Computed values

We ran optB86b-vdW on r²SCAN geometries on Fe_i diffusion in RuSi (Pm-3m) (remark: not checked against measurements) and found that its activation energy for migration in three dimensions is 0.23 eV and its dissolution energy of Fe at the rate-limiting saddle point (reference: bulk iron) is 5.62 eV.
We ran r²SCAN on an O atom (bonded to 1 In, 2 Ga and 1 Zn; 3.86 Å from the defect) at interstitial H (charge -1; as H on metal; nearest metals Ga at 1.7 Å, Ga at 1.9 Å, Ga at 2.8 Å, Ga at 2.9 Å and In at 3.3 Å) in non-crystalline In–Ga–Zn oxide with [In]:[Ga]:[Zn] = 3:2:1 (remark: such values missed their lab check; a learned potential made the glass; usually not the lowest form at this charge) and found that its ¹⁷O quadrupolar coupling constant C_Q is -2.79 MHz and its quadrupolar asymmetry is 0.72.
We ran PBEsol on HSE06 geometries on S on Si's site in diamond cubic Si (Fd-3m) (charge +1, spin 1/2, about Td symmetry, nucleus: Si with 3 Si at 2.34 Å and 1 S at 2.44 Å, with the most spin, mean of 4 alike) and found that its spin density integrated over the atom's Voronoi cell is 0.093 electrons.
When a Se substitutional on O in monoclinic Ga2O3 (charge +1, spin 1/2, on the O site with 3 Ga at a mean 1.91 Å, about C1 symmetry, nucleus: Se with 3 Ga at 2.32 to 2.51 Å and 1 O at 2.56 Å, part of the defect and with the most spin) is calculated with HSE (remark: this charge is never the stable one), the spin density integrated over the atom's Voronoi cell is 0.558 electrons, the l = 0 projected spin population in the atom's PAW sphere is 0.017 electrons, the p-projected spin magnetization within the atom's PAW sphere is 0.385 electrons and the d-projected spin magnetization within the atom's PAW sphere is 0.001 electrons.
When an In atom (bonded to 6 O at 2.09 to 2.41 Å; 3.0 Å from the defect's centre; 2.0 Å into the amorphous InGa3Zn2O8 from the interface) at a Ga vacancy with added H (charge -2; 3.0 Å into the amorphous InGa3Zn2O8 from the interface) in a stack of amorphous HfO2 film on amorphous InGa3Zn2O8 is calculated with HSE06 ΔSCF (remark: atoms' shifts narrowly missed their lab check; one small model of the interface; includes a wider rearrangement of the stack; an unsure alignment), the In 3d chemical shift from the average binding energy in the bulk-like region of the amorphous InGa3Zn2O8 in the absence of the defect is -0.44 eV.
When antisite In on the P sublattice in ZB InP (charge -1, spin 1/2, about Cs symmetry, nucleus: P with 4 In at 2.54 to 2.61 Å, 4.14 Å from the atom with the most spin, mean of 2 alike) is calculated with HSE (remark: the isotropic part lacks core polarization), the isotropic ³¹P hyperfine coupling constant is 71.3 MHz and the ³¹P dipolar HFC A_dip (A∥ = A_iso + 2A_dip) is 14.0 MHz.
When a Si substitutional on Al in α-Al2O3 (net spin moment: 0 μB for charge +1, 1 μB for charge 0) is calculated with HSE (remark: one charge is never the lowest (negative U)), the trap level Et − Ev (+/0) is 7.65 eV and the trap depth Ec − Et (+/0) is 0.46 eV.
We ran HSE on an O vacancy with 2 N in place of 2 O beside it near the interface of amorphous HfO2 on amorphous SiO2 (d_int = 0.3 Å (in a-HfO2, from interface #1)) (remark: one site in one model; a metastable level; involves a charge at which two N have bonded as N2 or its anion; includes a wider rearrangement of the stack; its depth differs with its charge; this method missed its lab check) and found that its trap energy ET − EV for the +2/+1 transition, with respect to the a-HfO2 valence band is 1.32 eV.
We ran a mean-field microkinetic model on r²SCAN+rVV10//rev-vdW-DF2 (worse than guessing on published processes) on Ti5Si3-on-Ti5Si3(0001) thermal ALD (Si/Ti-terminated starting surface, Ti(CH3)Cl3 pulse then SiH3N(CH3)2 pulse) (doses: 10 Pa for 2 s then 100 Pa for 10 s, with 5 s purges) (remark: this model missed its lab check; growth from the precursor alone may be false; the model has no sink for the precursor's carbon, so any that stays limits growth; saturation is unsure, as dense layers rebuild the surface; no growth of Ti5Si3, with solid TiC favoured; that may be false, as this functional puts deposition too far uphill) and found that its net Si gain per ALD cycle at a substrate temperature of 100 °C is 0.00 atoms/nm² and its net Ti gain per ALD cycle at a substrate temperature of 100 °C is 0.00 atoms/nm².
We ran r²SCAN on r²SCAN+rVV10 geometries on a C atom (bonded to 3 H and In) of intact adsorbed InMe3 on bare cubic TaN(100), distorted (coverage 0.65 per nm²) (remark: the thin slab distorts; the surface is metastable, as it has a lower form; at best metastable, as a reacted form is lower) and found that its ground-state Bader charge of C is -0.40 e, its Bader charge on C in the core-hole state, including the charge of the hole is -1.25 e and its increase in the adsorbate's Bader electron population with the core hole (an overestimate of the charge transfer) is 0.48.
We ran rev-vdW-DF2 on the reaction HCl* + O* → OH* + Cl* on Al/Cu-terminated η2-CuAl(001) (axes b < c < a) and found that its breaking Cl-H bond distance at the TS is 1.31 angstrom, its d(H–O) at the transition state for the incipient bond is 2.87 angstrom, its transition-state imaginary-mode wavenumber with immobile slab atoms, sign dropped is 224 cm⁻¹, its net Bader charge of the adsorbate at the transition state is -1.68 e and its zero-point energy contribution to the forward activation barrier is 0.01 eV.
When an O atom (bonded to 1 In, 1 Ga and 1 Zn; 2.85 Å from the defect) at interstitial H (charge -1; as H on metal; nearest metals Ga at 1.6 Å, In at 2.1 Å, Zn at 2.9 Å, Zn at 3.4 Å and Zn at 3.4 Å) in amorphous In-Ga-Zn oxide (In:Ga:Zn = 1:2:1) is calculated with LAK on r²SCAN geometries (remark: such values missed their lab check; a learned potential made the glass; usually not the lowest form at this charge; includes a lasting rearrangement of the glass), the ¹⁷O quadrupolar coupling constant C_Q is 4.73 MHz.